Calculated properties

r²SCAN on r²SCAN+rVV10 geometries gives a slab model of the tetragonal HfO₂ (101) surface (P42/nmc, free-standing, 6 cation layers) (indexed on a 3.6 × 3.6 × 5.2 Å cell, with 2 H2O taken up on each face, doped with 2 N for O and 1 O vacancy per 45 Å² cell, dopants in the outermost cation layer at the face with the lower vacuum level before doping) (remark: the same calculation in r2SCAN+rVV10 missed its lab check; the doped film is only metastable) a ΔE_seg referenced to the centre of the slab (negative favours segregation) of -1.086 eV per N.

B3LYP-D4/C-PCM gives the fifth intermediate in the aqueous cleavage of the Si-N bond of Si(NH2)2(OH)-N(SiH3)2 (a cluster model of silicon nitride) by H2F3⁻ (3 further explicit waters, etchant at 1 mol/L, associative path; at this point: adduct) an interatomic distance r(Si-N) for the bond to the departing group of 2.106 Å.

DD-r²SCAN predicts that a Zn-for-Hf substitution (Zn_Hf) in HfZrO₄ (hafnium zirconate) (#7) (spin-polarized, total moment 1 μB at charge state -1 and 0 μB at charge state -2) (remark: one charge is never the lowest (negative U)) has a (-1/-2) double acceptor level above the valence band of 1.47 eV and a (-1/-2) double acceptor level below the conduction band of 4.86 eV.

r²SCAN+rVV10 gives Si2H6 adsorbed on bare TiN(111), ending in Ti (coverage 1.08 per nm², intact) (remark: the slab's magnetism is unchecked; the slab's magnetism is probably much exaggerated; at best metastable, as a reacted form is lower in r2SCAN+rVV10) a surface preparation energy (distortion to the adsorption geometry) of 0.06 eV, a distortion energy of the adsorbate, E_dist,ads of 2.37 eV, an interaction energy of the deformed adsorbate and surface of -4.40 eV and a non-local van der Waals contribution to the adsorption energy of -0.31 eV.

B3LYP-D4/C-PCM predicts that the second transition state in the aqueous cleavage of the Si-N bond of Si(OPO(OH)2)(OH)2-NHSiH3 (a cluster model of nitride in phosphoric acid) by HF2⁻ with NH4⁺ (3 further explicit waters, etchant at 1 mol/L, its parts already together, associative path; at this point: Si-N breaks) has an interatomic distance r(Si-N) for the bond to the departing group of 2.522 Å and a magnitude of the imaginary wavenumber of 145 1/cm.

transition-state theory on r²SCAN+rVV10 predicts that the reaction O-Sn(NMe2)(OH)2* + H2O → O-Sn(OH)3* + HNMe2 (co-reactant's ligand exchange; following O-H* + Sn(NMe2)4 → O-Sn(NMe2)3* + HNMe2 and then O-Sn(NMe2)3* + H2O → O-Sn(NMe2)2(OH)* + HNMe2 and then O-Sn(NMe2)2(OH)* + H2O → O-Sn(NMe2)(OH)2* + HNMe2; the grafted Sn is bonded to one O of the surface) on (101)-oriented alpha-cristobalite SiO₂ with a silanol number of 4.9 OH/nm2 (all single silanols) (in-plane supercell area of 1.63 nm²) (remark: this method missed its lab check on barriers; the products lie above the transition state) has a log10 of the first-order rate constant in s⁻¹ for barrier crossing from the adsorbed state at 100 °C of 11.1, a log10 of the first-order rate constant in s⁻¹ for barrier crossing from the adsorbed state at 200 °C of 11.5, a log10 of the first-order rate constant in s⁻¹ for barrier crossing from the adsorbed state at 300 °C of 11.7 and a log10 of the first-order rate constant in s⁻¹ for barrier crossing from the adsorbed state at 400 °C of 11.9.

PBEsol ΔSCF on r²SCAN+rVV10 geometries gives a C atom (bonded to 2 H and 2 C; one of 2 alike) of intact adsorbed BuNH2 on Si(100)-(2×1), with one Cl on each dimer atom (coverage 0.85 per nm²) (remark: not checked against measurements) a core-level C 1s binding-energy shift (relative to C bonded to 2 H and 2 C in gaseous BuNH2, a mean over 2 such atoms) of 0.26 eV.

LAK on r²SCAN geometries gives an O atom (bonded to 3 In and 1 Zn at 2.07 to 2.32 Å) in amorphous InZnO_x (In/Zn = 2/1) (pristine, quenched model 7) (remark: such values missed their lab check; a learned potential made the glass) a C_Q(¹⁷O) of -3.65 MHz.

r²SCAN ΔSCF on HSE06 geometries gives an O atom (bonded to 1 Si at 1.63 Å and 1 Hf at 2.07 Å with an angle of 137°; 3.6 Å from the defect's centre; 0.9 Å into the amorphous HfO2 from the interface) at a Si dangling bond (backed by three Si) with added Cl (charge 0; at the interface) in a stack of HfO₂-on-silicon system with (001) substrate orientation (remark: atoms' shifts narrowly missed their lab check; one small model of the interface) a core-level shift (CLS) of O 1s from its mean binding energy inside the pristine (defect-free) amorphous HfO₂ of 0.40 eV.

DFT-r2SCAN predicts that cleavage through a sheet of Se on Si sites in the (111) plane of CoSi2 (Fm-3m) (fluorite-type structure, 2.05 Se per nm² or 1 per 4 primitive cells of the plane, neutral cell, cut between atomic planes 1.53 Å apart, with Si outermost on both sides) has a rigid decohesion energy at an opening of 0.25 Å of 0.350 J m-2, a rigid decohesion energy at an opening of 0.45 Å of 0.839 J m-2, a rigid decohesion energy at an opening of 0.65 Å of 1.330 J m-2, a rigid decohesion energy at an opening of 0.9 Å of 1.846 J m-2, a rigid decohesion energy at an opening of 1.4 Å of 2.409 J m-2 and a rigid decohesion energy at an opening of 2.2 Å of 2.627 J m-2.

r²SCAN on r²SCAN+rVV10 geometries predicts that an O atom (bonded to C and Si, and to Ta of the surface; O-C 1.43 Å, O-Si 1.84 Å, O-surface Ta 2.21 Å; one of 2 alike) of intact adsorbed Si(OEt)4 on uncovered, distorted (100) face of TaN in its cubic phase (surface coverage 0.65 nm⁻²) (remark: the thin slab distorts; the surface is metastable, as it has a lower form) has an atoms-in-molecules (AIM) charge on O in the ground state of -1.34 e.

binary-encounter-Bethe (BEB) theory on Hartree-Fock orbitals with an ωB97M-V threshold predicts that gaseous GeF(hmds) (name: (bis(trimethylsilyl)amido)fluorogermanium) (remark: not checked against measurements) has a total ionization cross section at an incident electron energy of 10 eV of 0.121 Å², a total ionization cross section at an incident electron energy of 12 eV of 0.792 Å², a total ionization cross section at an incident electron energy of 15 eV of 2.99 Å², a total ionization cross section at an incident electron energy of 20 eV of 9.51 Å², a total ionization cross section at an incident electron energy of 30 eV of 19.0 Å² and a total ionization cross section at an incident electron energy of 50 eV of 26.9 Å².

PBEsol on rescaled r²SCAN geometries gives a freestanding (100) thin film (t = 0.68 nm) of cubic HfN (hafnium mononitride) (#225) (number of atomic layers N = 3) a N(E_F) of 0.312 states/(eV atom).

DFT-HSE06 predicts that a Re-for-Si substitution (Re_Si) in 4H-carborundum (4H polytype, charge +2, spin 1/2, on the quasi-cubic site of Si, about C1 symmetry, nucleus: C with 3 Si at 1.92 to 1.96 Å and 1 Re at 1.95 Å, 1.95 Å from the atom with the most spin) has a smallest-magnitude principal value of the ¹³C hyperfine tensor of -8.42 MHz, a ¹³C hyperfine principal value A_2 (intermediate in magnitude) of -17.2 MHz, a ¹³C hyperfine principal value A_zz (largest in magnitude) of -21.3 MHz and a core spin-polarisation contribution to the ¹³C Fermi contact term of -0.04 MHz.

rev-vdW-DF2//r²SCAN+rVV10 gives the reaction N-H* + Mn(EtCp)2 → N-Mn(EtCp)* + EtCpH (first ligand exchange) on β-Si₃N₄(0001) surface with 6.0 NH₂/nm² and 6.0 NH/nm² (A = 1.50 nm² per surface cell) (remark: r2SCAN+rVV10 missed its lab check on barriers; a higher saddle may lie on the way; a spin crossing wasn't calculated; the gas's spin state is unsure) a ΔE‡ measured from the infinitely separated reactants of 0.42 eV.

binary-encounter-Bethe (BEB) theory on G0W0 levels//ωB97X-D3(BJ) predicts that gaseous SiCl(OSiH3) (name: chloro(siloxo)silicon) (remark: this method missed its lab check) has a maximum total electron-impact ionization cross section of 12.3 Å².

LAK on r²SCAN geometries predicts that an O atom (bonded to 4 In; 3.47 Å from the defect) at an O vacancy holding one H (charge -1; as H on metal; the missing O was bonded to 3 In and 1 Ga; nearest metals In at 2.1 Å, In at 2.2 Å, Ga at 2.5 Å, In at 2.7 Å and In at 3.6 Å) in amorphous InGaO_x (In/Ga = 3/1) (remark: such values missed their lab check; a learned potential made the glass; it may ionize in a larger cell; metals trap two of the electrons, and in HSE06 such forms are almost never as stable as charge +1) has a C_Q(¹⁷O) of -0.80 MHz.

r²SCAN+rVV10//rev-vdW-DF2 gives the cyclopentadienyl detachment step on Al–Ir-terminated IrAl(110) (Al(CH3CH(CH2)CH3)2(Cp)* → Al(CH3CH(CH2)CH3)2* + (Cp)*) (remark: the same calculation in rev-vdW-DF2 missed its lab check; an adsorbate's ring lies on the surface, and has nearly left its metal) a transition-state energy relative to the adsorbed reactant of 0.55 eV.

ωB97M-V/C-PCM//B3LYP-D4 predicts that OH⁻-driven scission of the Ge–O bond of Ge(GeH₃)(OH)₂–OGeH₃, a cluster model of native germanium oxide, in aqueous solution (1 M etchant, 3 more waters treated explicitly, associative channel) (remark: this method missed its lab check; the change with temperature is unreliable) has a log10 of the per-bond transition state theory rate in s⁻¹ at 80 °C in 1 M etchant of 8.4.

r²SCAN+rVV10 + harmonic transition-state theory on rescaled rev-vdW-DF2 geometries and vibrations gives outward diffusion of N at the Sc-terminated ScSi(010) surface (axes c < a < b, 1.7 N atoms/nm², from its most stable site 2.15 to 4.3 Å deep to that up to 2.15 Å deep) (remark: not checked against measurements; run without spin, though it may be magnetic) a log₁₀[k(200 °C)/s⁻¹] of 1.6, a log₁₀[k(300 °C)/s⁻¹] of 3.6 and a log₁₀[k(400 °C)/s⁻¹] of 5.0.

r²SCAN+rVV10//rev-vdW-DF2 gives the reaction Cu(P(CH3)3)(acac)* → Cu(P(CH3)3)* + acac* on Al-terminated θ-CuAl2(001) precovered with 1.6 acac per nm² (1.83 nm² cell, acac: acetylacetonate) (remark: the same calculation in rev-vdW-DF2 missed its lab check on clean surfaces' barriers; the layer rearranges into a higher form than its reference, and a lower one may exist; only an estimate, as no saddle converged; the clean surface's value is doubtful) a transition-state destabilisation relative to the clean surface, both energies referenced to the gas (positive = less stable) of 0.07 eV.

HSE06 ΔSCF on r²SCAN geometries gives an In atom (neighbours O at 2.10, 2.12, 2.15 and 2.23 Å; H at 1.84 Å; nearest metal In at 3.17 Å; 1.84 Å from the defect) at an O vacancy holding two H (charge 0; as two H on metals; the missing O was bonded to 3 In and 1 Zn; nearest metals In at 2.2 Å, Zn at 2.2 Å, In at 2.3 Å, In at 2.5 Å and Ga at 3.2 Å) in amorphous 4:1:1 indium-gallium-zinc oxide (remark: not checked against measurements; a learned potential made the glass) a ΔE_B(In 3d) with respect to the pristine-film In average of 0.18 eV.

LAK on r²SCAN geometries gives an In atom (bonded to 5 O; 3.49 Å from the defect) at interstitial H (charge +1; as a hydroxyl; nearest metals In at 2.6 Å, In at 2.7 Å, In at 3.1 Å, In at 3.3 Å and In at 3.4 Å) in a-In₂O₃ (remark: such values missed their lab check, which had only other elements; a learned potential made the glass; includes a lasting rearrangement of the glass) a quadrupole coupling constant C_Q of ¹¹⁵In of 251 MHz.

harmonic transition-state theory on rev-vdW-DF2 predicts that the elementary step *SiBr₃N(CH₃)₂ → *SiBr₂N(CH₃)₂ + *Br on tetragonal-phase MoSi₂(110) with mixed Mo/Si termination (remark: this method missed its lab check on barriers; an adsorbate has partly split; further bonds break past the saddle) has a 200 °C forward rate constant, log10(k/s⁻¹) of 9.3, a 300 °C forward rate constant, log10(k/s⁻¹) of 9.6 and a 400 °C forward rate constant, log10(k/s⁻¹) of 9.8.

DFT-r2SCAN predicts that the V_Zr–Ar complex in orthorhombic ZrSi₂ (zirconium disilicide) (#63) (argon with 10 Si in its first coordination shell) has an Ar Bader charge of -0.24 e and an Ar Bader volume of 15.7 Å³.

HSE06 on r²SCAN geometries predicts that a Ga atom (neighbours O at 1.84, 1.84 and 1.86 Å; nearest metal Ga at 2.70 Å; 1.93 Å from the defect) with the most spin in its sphere at an O vacancy holding one H (charge 0; as H on metal; the missing O was bonded to 3 Ga and 1 Zn; nearest metals Ga at 1.6 Å, Ga at 1.9 Å, Ga at 2.0 Å, Zn at 2.6 Å and Ga at 3.5 Å) in amorphous GaZnO_x (Ga/Zn = 5/1) (remark: a learned potential made the glass; this form is never the stable one in HSE06) has a s-projected atomic spin population (PAW sphere) of 0.107 electrons, a p-projected spin density integrated over the atomic PAW sphere of 0.117 electrons and a d-projected spin population within the atomic PAW sphere of 0.016 electrons.

G0W0@ωB97X-D3(BJ)//ωB97X-D3(BJ) gives gaseous HfHF2 (name: difluorohydridohafnium) (remark: not checked against measurements) a BE of occupied level 1 (levels counted from the highest, degeneracies grouped) of 8.0 eV, a BE of occupied level 2 (levels counted from the highest, degeneracies grouped) of 11.4 eV, a BE of occupied level 3 (levels counted from the highest, degeneracies grouped) of 15.0 eV, a BE of occupied level 4 (levels counted from the highest, degeneracies grouped) of 15.3 eV, a BE of occupied level 5 (levels counted from the highest, degeneracies grouped) of 15.7 eV and a BE of occupied level 6 (levels counted from the highest, degeneracies grouped) of 16.3 eV.

LAK on r²SCAN geometries gives an In atom (bonded to 5 O at 2.08 to 2.18 Å) in amorphous InZnO_x (In/Zn = 1/2) (pristine, quenched model 6) (remark: such values missed their lab check, which had only other elements; a learned potential made the glass) a quadrupole coupling constant C_Q of ¹¹⁵In of 152 MHz.

DD-r²SCAN gives B on Si's site next to O on N's site in Si2N2O (Cmc21) (in its lowest form at each charge) (remark: not checked against measurements) an Ω_rel for q = +1 with E_F at the valence-band maximum of -7.9 Å³ and a V_rel (q = +1, E_F = CBM) of 2.2 Å³.

ωB97M-V/SMD//B3LYP-D4 with 12 explicit outer waters predicts that the aqueous equilibrium [V(H2O)6]³⁺ + C3H2O4²⁻ ⇌ [V(C3H2O4)(H2O)4]⁺ + 2 H2O (ligand, in any protonation state: malonate) (remark: this method missed its lab check; the method's mean absolute error on like measurements is 2.5 log units) has a binding constant expressed as log10 K at 25 °C of 8.8 and a standard reaction free energy ΔG° at 25 °C of -50.2 kJ mol⁻¹.

DFT-r2SCAN predicts that the F-43m AlAs host with tellurium incorporated at 3.12% of the arsenic lattice positions (6.8×10²⁰ cm⁻³) (periodically repeated neutral dopants, lattice constants fixed at the undoped r2SCAN values) (remark: the same calculation in HSE06 missed its lab check) has an optical effective mass change with SOC relative to the value without SOC (undoped host, rigid bands, equal electron count) of 0.0 %.

PBE0-D3(BJ)/SMD//B3LYP-D4 predicts that the aqueous reaction HOCl + SiH(OH)2(GeH3) → HCl + SiH(OH)2(OGeH3) (undissociated molecules at 1 mol/L in pure water, no explicit solvent) (remark: checked against only a few measurements) has a Gibbs free energy change for the reaction at 25 °C of -370.1 kJ mol⁻¹.